Computed values

1. low-density amorphous structure of InGaZnO<sub>4</sub> at 5.24 grams per cubic centimetre, Ga atom (bonded to 4 O; 3.53 Å from the defect) at an O vacancy holding one H (charge +1; as H on metal; the missing O was bonded to 2 In and 2 Zn; nearest metals In at 2.2 Å, Zn at 2.3 Å, Zn at 3.2 Å, In at 3.3 Å and Ga at 3.5 Å): LAK on r2SCAN geometries (remark: such values missed their lab check; a learned potential made the glass; includes a lasting rearrangement of the glass) C_Q (e²qQ/h) of ⁷¹Ga 16.8 MHz